Within one-shot HSE06 on r2SCAN+rVV10 orbitals and geometries, a free-standing (001) film of 6 cation layers cut from polar orthorhombic (Pca21) HfO2 (polar axis c, 1×2 cell, with 2 × (OH⁻ added on the positive face and H⁺ added on the negative face), doped with 1 Mg for Hf and 1 O vacancy per 52 Å² cell, dopants in the outermost cation layer at the polarization's negative face) (remark: not checked against measurements; sensitive to the arrangement of H; the k-mesh can miss a band edge) is found to have an ionization potential E_vac − E_VBM at the positively polarized surface of 7.45 eV, an IE of the P⁻ face of 6.48 eV, an Eea (positively polarised face) of 2.21 eV, a depth of the conduction band minimum below the vacuum level of the negative polar face of 1.24 eV and a theoretical E_gap (counting any surface states) of 5.2 eV.

Within harmonic transition-state theory on optB88-vdW//rev-vdW-DF2, CH3CH(CH2)CH3 transfer from Al(CH3CH(CH2)CH3)3I* to ScI2* forming Al(CH3CH(CH2)CH3)2I* and Sc(CH3CH(CH2)CH3)I2* on Al/Sc-terminated Al3Sc(111) (remark: the same calculation in rev-vdW-DF2 missed its lab check on barriers; an adsorbate has partly split; the saddle is only one stage's, and another may be higher; the barrier may be too low, as DFT didn't follow the whole path; DFT didn't follow the whole path) is found to have a log10 k_fwd (s⁻¹ per site, unit coverages) at 200 °C of 9.9, a log10 k_fwd (s⁻¹ per site, unit coverages) at 300 °C of 10.4, a log10 k_fwd (s⁻¹ per site, unit coverages) at 400 °C of 10.7 and a log10 of the backward rate constant in site⁻¹ s⁻¹ at 300 °C and unit coverages of 3.3.

A C-for-O substitution adjacent to a N-for-O substitution (CO–NO) in monoclinic hafnium dioxide (space group P2_1/c) (charge +2, spin 1/2, on the O site with 3 Hf at a mean 2.08 Å and the O site with 3 Hf at a mean 2.08 Å, about C1 symmetry, nucleus: N with 1 C at 1.24 Å and 3 Hf at 2.25 to 2.63 Å, part of the defect, 1.24 Å from the atom with the most spin) was studied in PBEsol on HSE06 geometries, where its isotropic ¹⁴N hfcc equals -1.14 MHz, its b(¹⁴N) in A∥ = a + 2b equals 9.60 MHz, its ¹⁴N nuclear quadrupole coupling constant equals 2.01 MHz and its spin-up minus spin-down electron count in the atom's Voronoi cell equals 0.202 electrons.

Within transition-state theory on rev-vdW-DF2//r2SCAN+rVV10, the reaction MoCp2H2 → MoH(C5H5)2* + H* (MoCp2H2 = bis(cyclopentadienyl)dihydridomolybdenum) on clean (110) surface of tungsten (10 Pa gas pressure, 1.13 nm² cell) (remark: this method missed its lab check on sticking probabilities; the adsorbed molecule has a nearly broken bond) is found to have an Arrhenius parameter Ea for the rate constant from the adsorbed state at 250 °C of 0.36 eV and a log10 of the forward rate constant from the adsorbed state (s⁻¹) at 250 °C of 10.2.

the ligand-exchange pathway from RhCl(PF3)2 + SiH2Cl2 to RhH(PF3)2 + SiHCl3 in the gas phase was studied in transition-state theory with Eckart tunneling on PW6B95-D3(BJ)//ωB97X-D3(BJ) (remark: not checked against measurements; overstated, as the saddle lies below the reactants), where its log10 of the bimolecular rate constant in cm³/(molecule·s) at 100 °C (high-pressure limit) equals -10.1, its log10 of the bimolecular rate constant in cm³/(molecule·s) at 200 °C (high-pressure limit) equals -10.6, its log10 of the bimolecular rate constant in cm³/(molecule·s) at 300 °C (high-pressure limit) equals -11.4 and its log10 of the bimolecular rate constant in cm³/(molecule·s) at 400 °C (high-pressure limit) equals -12.1.

A surface Mo atom (bonded to H and 10 Mo, and to C of the adsorbate; level with the adsorbate-free surface's top heavy atom) beside intact adsorbed (benzene)(1,3-cyclohexadiene)ruthenium on pristine molybdenum (110) substrate (coverage 0.89 × 10¹⁴ cm⁻²) was studied in r2SCAN ΔSCF on r2SCAN+rVV10 geometries (remark: its lab check passed, but had no case like this; partly dissociated, with a bond stretched by over 18%), where its Mo 3d5/2 XPS peak position on a Fermi-referenced binding-energy scale calibrated with one measured line equals 227.80 eV, its Mo 3d5/2 BE shift from the substrate signal equals -0.10 eV, its initial-state Mo 3d5/2 chemical shift referenced to the substrate signal equals 0.01 eV and its core-hole screening contribution to the Mo 3d5/2 BE shift relative to the substrate signal equals -0.11 eV.

The reaction O-H* + AlMe2(OiPr) → O-AlMe(OiPr)* + CH4 (AlMe2(OiPr) = isopropoxodimethylaluminium) at a full inhibitor layer of (dimethylamino)trimethylsilane (bound by SiMe3(NMe2) + H* → SiC3H9* + C2H7N; 2.8 per nm²), less one molecule per cell, on amorphous SiO2 film surface with an areal OH density of 4.1/nm² (10 Pa gas pressure, 1.45 nm² cell) was studied in transition-state theory on HSE06-D3(BJ)//r2SCAN+rVV10 (remark: not checked against measurements; an unconfirmed saddle; one patch of a glass that a learned potential made; the separated products may be too high; the slab has a lower form; with estimated vibrations), where its log10 of the net rate per site in s⁻¹ at 150 °C, for this reaction in the absence of competing ones equals 2.1, its log10 of the net rate per site in s⁻¹ at 250 °C, for this reaction in the absence of competing ones equals 1.2 and its log10 of the net rate per site in s⁻¹ at 350 °C, for this reaction in the absence of competing ones equals 0.5.

gaseous Ti(SH)3 (name: tris(sulfanyl)titanium) was studied in ωB97M-V//ωB97X-D3(BJ), where its Ti 3d character of the added electron's orbital in the geometry-optimised anion equals 89 %, its share of the attached electron's orbital in the relaxed anion not accounted for by the isolated atoms' occupied shells equals 4 % and its RMS radius of the excess-electron orbital in the relaxed anion equals 1.2 angstrom.

the transition state in the aqueous cleavage of the Ge-Ge bond of GeH2(GeH3)-GeH3 (a cluster model of germanium) by acid hydrolysis with H3O⁺ (3 further explicit waters, etchant at 1 mol/L, direct path with no adduct; at this point: Ge-O forms, Ge-Ge breaks and 2 H transfers) was studied in ωB97M-V/SMD//B3LYP-D4, where its Wiberg bond order (WBO) of the germanium–germanium bond to the leaving group equals 0.28, its IAO partial charge of the central Ge equals 0.53 e, its intrinsic atomic orbital (IAO) charge of the departing germanium equals -0.01 e and its Wiberg index of the developing Ge···O bond equals 0.38.

Within ωB97X-D3(BJ), gaseous W(PF3)3 (name: tris(trifluorophosphine)tungsten) is found to have a center-to-ligand W-P separation of 2.198 angstrom and an angle between two W–P bonds of 88 degrees.

Within r2SCAN-D4//PBE0-D3(BJ), the gas-phase reaction NiCp2 → NiCp + Cp (remark: not checked against measurements) is found to have a bond dissociation enthalpy at 298 K of 372.4 kJ mol⁻¹.

gaseous Mo(NtBu)H (name: (tert-butylimido)hydridomolybdenum) was studied in r2SCAN-D4//ωB97X-D3(BJ) (remark: not checked against measurements; a ground state's spin is unsure), where its adiabatic electron affinity equals 0.60 eV and its vertical detachment energy (VDE) of the anion equals 0.62 eV.

anatase-structured TiO2 (film with +1% equibiaxial strain in the (112) plane, C2/c symmetry, ideal anatase axes ordered a ≤ b, monodomain, cell fully clamped, 0 K) was studied in LDA (remark: the same calculation in r2SCAN+rVV10 missed its lab check), where its cross-plane relative permittivity εr from the D–E chord between ±1 MV/cm equals 44.9, its field-induced polarization perpendicular to the film at 1 MV/cm equals 3.89 μC/cm² and its volumetric energy storage density (ESD) at 1 MV/cm applied across the film thickness equals 1.94 J/cm³.

Within PBEsol, boron-doped HfO2 in the polar Pca2_1 phase, B on 12.5% of cation sites with compensating V_O on 3.12% of O sites (stress-free, one Hf28B4O62 SQS, homogeneous ferroelectric reversal, oxygen shifting across the cation planes via the Pbcm phase) (remark: not checked against measurements) is found to have a total energy change on polarization reversal with the dopant configuration frozen of -8.5 meV per formula unit and a spontaneous polarization Ps (half the switched charge along c) of 79.4 μC/cm².

An N atom (in C2H6N; bonded to 2 C, and to 2 Cu of the surface) of the adsorbed product of the step Ti(NMe2)4 → Ti(NMe2)3* + NMe2* on pristine copper (111) substrate (coverage 1.14 × 10¹⁴ cm⁻²) was studied in RPBE ΔSCF on r2SCAN+rVV10 geometries (remark: its lab check passed, but had no case like this; the product may have lower forms), where its N 1s XPS peak position on a Fermi-referenced binding-energy scale calibrated with one measured line equals 397.80 eV.

Within r2SCAN, an unsupported (110) film with a thickness of 0.68 nm, made of tungsten disilicide (space group I4/mmm) (3 atomic layers thick, top surface covered by an ordered fluorine overlayer at 5.6 atoms nm⁻²) (remark: magnetic here, unlike the bulk, perhaps spuriously) is found to have a largest local magnetic moment on any atom of 0.36 μB, a minimum local magnetic moment (negative if antiparallel to the largest) of 0.00 μB and a net magnetic moment per 10-atom cell (sum of atomic moments) of 0.58 μB.

The reaction RuO4 → RuO4* (in which the surface's Si-N bond parts) at a full inhibitor layer of acetylacetone (enol) (bound by Hacac + NH2* → C5H7O2* + NH3; 3.4 per nm²), less one molecule per cell, on a-Si3N4 with 4.3 NH2/nm² and 4.3 NH/nm² (10 Pa gas pressure, 1.16 nm² cell) was studied in transition-state theory on r2SCAN+rVV10 (remark: not checked against measurements; from a constrained structure, not a true saddle; its edge-sharing tetrahedra may be unusually reactive; one patch of a glass that a learned potential made; other bonds change too; the slab has a lower form; with estimated vibrations), where its lg(A/s⁻¹) for the forward reaction of the adsorbed reactant, T = 250 °C equals 12.3 and its log10 of the forward rate constant from the adsorbed state (s⁻¹) at 250 °C equals -28.7.

RuAl (CsCl prototype), Σ5 (310)[001] symmetric tilt GB, Co on Ru site (Ru substitutional site, 1.7 Å off the boundary plane, 1 solute/0.84 nm²) was studied in r2SCAN (remark: not checked against measurements), where its segregation energy E_seg (zero: solute substituting in bulk RuAl, negative: bound) equals 0.03 eV.

The reaction BuSH → SBu* + H* (by S-H scission; BuSH = butanethiol) on bare C54-TiSi2(001) (1.57 nm² cell) was studied in optB88-vdW//r2SCAN+rVV10 (remark: r2SCAN+rVV10 missed its lab check on barriers; the slab has a lower form), where its Ea from the adsorbed state equals 0.32 eV and its transition-state energy referenced to the reactants at infinite separation equals -1.11 eV.

W on Nb's site in Nb4N3 (space group I4/mmm) (the lowest of the inequivalent sites) was studied in PBEsol on r2SCAN geometries (remark: not checked against measurements), where its E_sol(W), μ_W = E_bulk(W), μ_Nb = E_bulk(Nb) equals 1.31 eV.

Within r2SCAN with half a core hole, an O atom (of a hydroxyl; neighbours Zn at 1.96 Å (which has 4 O), Zn at 2.10 Å (5 O), Zn at 2.13 Å (4 O); H at 0.981 Å; 0.98 Å from the defect) at interstitial H (charge +1; as a hydroxyl; nearest metals Zn at 2.5 Å, Zn at 2.5 Å, Zn at 2.6 Å, Zn at 2.6 Å and Zn at 2.6 Å) in amorphous In-Zn oxide (In:Zn = 1:3) (1 eV broadening, energy scale calibrated to ZnO's measured peak) (remark: such values missed their lab check; a learned potential made the glass; includes a lasting rearrangement of the glass) is found to have a X-ray absorption onset E_onset at the O K edge (0.25 Mb criterion) of 533.81 eV, a normalized first moment of the O K-edge XAS spectrum over 528–548 eV of 540.08 eV, a X-ray absorption peak energy Ep (O K edge, 1st of 2 peaks) of 535.9 eV and an E_peak (O K-edge XAS, 2nd of 2 peaks) of 539.7 eV.

Within r2SCAN, O-segregated Ir(111)/wz-AlN(000-1) coincidence interface, N-terminated (one solute per 0.77 nm² of interface, lattice-matched at 4:3 surface cells with a 30° twist, mismatch strain of 1% and 1% taken up by AlN) (remark: not checked against measurements; an idealized interface, with no sites tried inside the AlN; a lower, rearranged form isn't counted) is found to have a segregation energy at the preferred site with respect to the substitutional position in bulk Ir (negative = exothermic) of -2.17 eV.

gaseous Zr(allyl)Cl3 (name: (allyl)trichlorozirconium) was studied in binary-encounter-Bethe (BEB) theory on Hartree-Fock orbitals with an ωB97M-V threshold (remark: not checked against measurements; Hartree-Fock's electronic state may differ from DFT's), where its 10 eV total electron ionisation (EI) cross-section equals 0.146 Å², its 12 eV total electron ionisation (EI) cross-section equals 0.491 Å², its 15 eV total electron ionisation (EI) cross-section equals 2.42 Å², its 20 eV total electron ionisation (EI) cross-section equals 7.06 Å², its 30 eV total electron ionisation (EI) cross-section equals 13.4 Å² and its 50 eV total electron ionisation (EI) cross-section equals 18.5 Å².

atomic Ru adsorbed on Ru(0001) precovered with 11.8 O per nm² (1.02 nm² cell) was studied in rev-vdW-DF2 (remark: this method missed its lab check on clean surfaces), where its formation energy relative to Ru(s) equals 2.04 eV and its change in adsorption energy relative to the clean surface (positive = weaker binding) equals 0.70 eV.